First-principles data

r2SCAN meta-GGA run on Bi6MgNb3O18 in P1, (001) surface plane, outermost layer 2 O, subsurface 2 Bi finished: work function = 5.27 eV
r2SCAN+rVV10 run on CrSn3Se6 in R3, (10-11) surface plane, outermost layer half a layer of Se, subsurface Sn finished: work function = 5.08 eV
r2SCAN meta-GGA run on Ir3Si in I4/mcm, (101) surface plane, outermost layer Ir, subsurface IrSi finished: work function = 5.09 eV
r2SCAN meta-GGA run on Ti6Ge5 in Ibam, (010) surface plane, outermost layer Ti, subsurface Ge finished: work function = 3.92 eV
r2SCAN meta-GGA run on Dy2NiSn6 in Cmmm, (110) surface plane, outermost layer Sn, subsurface Dy finished: work function = 4.10 eV
r2SCAN+rVV10 run on BiInTe2 in R-3m, (10-11) surface, ending in In over Te finished: work function = 3.98 eV
r2SCAN meta-GGA run on Y3Mg2Au3In in Amm2, (011) surface plane, outermost layer YMg, subsurface Au finished: work function = 3.54 eV
r2SCAN meta-GGA run on MgTi3N4 in Cmmm, (201) surface plane, outermost layer MgTi3N4, subsurface MgTi3N4 finished: work function = 2.78 eV
r2SCAN meta-GGA run on Hf3NbC4 in R-3m, (01-12) surface plane, outermost layer half a layer of Hf, subsurface 2 C finished: work function = 2.54 eV
r2SCAN meta-GGA run on Y3Mg3Ir2Ag in P-62m, (10-10) surface plane, outermost layer Mg, subsurface Ir finished: work function = 3.62 eV
r2SCAN meta-GGA run on Ba3IrO7 in P4/mbm, (001) surface plane, outermost layer half a layer of O, subsurface BaIrO2 finished: work function = 5.75 eV
r2SCAN meta-GGA run on SrRu3O9 in P21/m, (001) surface, ending in half a plane of O over Ru2O2 finished: work function = 6.25 eV